Computed values

CuPt-type InGaP₂, +1.5% [0001] uniaxial strain, lateral dimensions fixed by PBEsol => CBM effective mass 0.07 m_0; vs expt.: InGaP2 (partially ordered, R3m): electron mass = 0.08 m_e (film, from linear shift of interface free-electron to acceptor line in GaAs/InGaP2 heterostructure, magneto-photoluminescence)
Cs2Zn3N2Se (P6/mmm) by PBE+D3(BJ) => CBM effective mass 0.22 m_0
LiAg₃H₄F₈ (R3̄m, no. 166), under 3 GPa pressure by PBEsol => CBM effective mass 0.59 m_0
zinc-blende silicon carbide, +1.5% (001) biaxial strain by revPBE => CBM effective mass 0.30 m_0; vs expt.: unstrained SiC (zincblende, F-43m): electron mass = 0.31 m_e
Sc₃In₂N₅ (I4/mmm, no. 139), +1.5% [001] uniaxial strain by r2SCAN => CBM effective mass 0.34 m_0
demicheleite-(Cl) (bismuth sulfochloride) by PBE+D3 => CBM effective mass 0.45 m_0
PbCdS₂O₆ (Pm, no. 6), -0.75% (001) biaxial strain by PBEsol => CBM effective mass 1.08 m_0
Ba2HfPbO6 (P4/mmm) by PBE (remark: doubtful: the gap is so narrow that the bands may be inverted) => CBM effective mass 0.16 m_0
WMoSe2Te2 (P-6m2), +0.5% biaxial strain in the (0001) plane by LDA => CBM effective mass 0.47 m_0
BaPbZr₂O₆ (Pmm2, no. 25), -3% (001) biaxial strain by vdW-DF (remark: doubtful) => CBM effective mass 1.37 m_0
Ga₄TeSe₂S (P3m1, no. 156), ordering with P3m1 symmetry, 25% of pairs unlike by LDA => CBM effective mass 0.09 m_0
Cs₂LiGaH₄F₂ (C2/m, no. 12), +1% [001] uniaxial strain by GLLB-SC => CBM effective mass 0.68 m_0